According to LDA, the (0001) Ta2Co3Au2 surface (R-3m) (6.6 Å film) has a calculated Eg of 0.0 eV.

According to PBEsol, the (110) Mg3La4Sc surface (P4/mmm) (11.0 Å film) (remark: doubtful: the cells may differ in a second way, such as a distortion that only some of them made, so their differences needn't come from the stated change) has a workfunction of 3.0 eV.

According to PBEsol+DMFT, SrFe2Se4 (I4/m) has a highest long-lived on-site d-electron moment in the paramagnetic (PM) phase of 2.378 μB and a largest instantaneous d-electron local moment of 2.703 μB.

At the r2SCAN+SOC level, the (101) surface of KRh2P2 (I4/mmm) (11.1 Å film) shows a DOS within ~0.2 eV of EF of 0.457 states/eV per atom.

At the HISS level, a Ge substitutional on As in Ba4As (Pm-3m) (25% Ge) (remark: doubtful) shows a DOS within ~0.4 eV of EF of 0.855 states/eV per atom.

According to r2SCAN+D3(BJ)-ATM, the (100) SrRuSb2 surface (P4/nmm) (8.7 Å film) has a calculated Eg of 0.0 eV.

According to PET-MAD-S 1.6 (machine-learned potential), Ti2Ru6B (Fm-3m) has a VRH Poisson's ratio of 0.440.

According to r2SCAN, CuAlTe2 (copper aluminium ditelluride) (P3m1) has a GH of 21.99 GPa, a polycrystalline Young's modulus (Hill) of 57.82 GPa, an elastic tensor component C11 of 83.79 GPa, an elastic tensor component C12 of 43.70 GPa, an elastic tensor component C13 of 26.05 GPa and an elastic tensor component C33 of 109.3 GPa.

According to r2SCAN, the (100) Mg4Zr5 surface (I4/mmm) (9.4 Å film) has a mean nearest-neighbor separation of 3.005 Å, a film thickness measured between the outermost atomic centers of 7.702 Å and a shortest nearest-neighbor distance of 2.849 Å.

According to r2SCAN, Ag2SnGeSi2P6 (P1) has a density ρ of 4.277 g/cm^3, a mean nearest-neighbor separation of 2.303 Å, a length of lattice vector a of 6.738 Å, a unit-cell edge length b of 6.759 Å, a unit cell dimension c of 6.836 Å and an average distance d_avg from Ge to the 4 nearest atoms of 2.352 Å.

At the PBEsol level, SnGe3S2Se2 (R3m) shows an average volume per atom of 22 Å³ per atom.

At the PBEsol+D3(BJ) level, a Sb substitutional on Ge (6-fold site) in Al6Ge5 (R-3c) (1 in 30) (remark: doubtful: it includes the strain energy of another functional's geometry) shows a substitution energy E_sub of 0.6 eV.